Calculations on Ru1 Si2 [I4/mcm, no. 140] with PBEsol+DMFT yield a largest screened d-shell local moment in the paramagnetic phase of 0.047 Bohr magnetons, a max. instantaneous d moment of 1.420 Bohr magnetons and a mass enhancement m*/m of 1.064. Calculations on I3 Pb1 Tl1 [R$\bar{3}$, no. 148] with PBEsol yield an E$_{form}$ of -0.78 eV atom⁻¹. Calculations on ordered Cs$_{1.5}$Na$_{0.5}$Mo$_{0.5}$W$_{0.5}$O$_4$ [P3m1, no. 156] with r²SCAN+D3(BJ)-ATM yield a calculated direct gap E$_g$,dir of 5.121 eV. Calculations on ordered Ta$_{0.75}$Nb$_{0.25}$AsO [P1, no. 1] with PBEsol yield a density of states N(E) averaged over approximately E$_F$ ± 0.4 eV of 0.405 states/eV per atom. Calculations on Cu5 W1 [R32, no. 155] with TASK yield a magnetic moment per atom of 0.23 μB per atom. With PBEsol, we obtain for ordered Cs$_2$Si$_{0.5}$Ge$_{0.5}$S$_3$ [Cm, no. 8] a volume of 32.8 Å^3/atom. Calculations on Ir3 Nd2 Pt1 [R$\bar{3}$m, no. 166] with LDA+U yield a density of states N(E) averaged over approximately E$_F$ ± 0.4 eV of 0.667 states/eV per atom, a near-E$_F$ spin polarization of 6.51 % and a largest local magnetic moment (spin contribution) of 3.042 Bohr magnetons. Calculations on Sr2LaBiO6 [R-3] with PBEsol yield a lowest Γ-point phonon frequency excluding acoustic modes (imaginary reported as negative) of 95.30 cm^-1, an average high-frequency dielectric constant of 4.655, a direction-averaged n(0) of 2.158 and a birefringence (n$_e$ − n$_o$) of -0.034. Calculations on ordered Cs$_{0.5}$K$_{0.5}$Li$_2$As$_{0.5}$P$_{0.5}$ [Pmm2, no. 25] with r²SCAN+rVV10 yield an E$_{form}$ of -0.68 eV atom⁻¹. With LDA, we obtain for ordered LaPtSb$_{0.25}$P$_{0.75}$ [Imm2, no. 44] (remark: doubtful: it includes the strain energy of another functional's geometry) an E$_{form}$ of -1.32 eV atom⁻¹. Calculations on At4 La4 O1 Se3 [Cm, no. 8] with HSE06+D3(BJ) yield a volume of 34.9 Å^3/atom. Calculations on In2 Pt1 [Fm$\bar{3}$m, no. 225] (biaxially strained by +2.4% in the (111) plane, cell otherwise fixed) with r²SCAN (remark: without LO-TO splitting) yield an ω$_{max}$(Γ) of 124 cm^-1.